First-principles data

MgCrF₆ [P312, no. 149] by HSE → calculated VBM–CBM gap 2.94 eV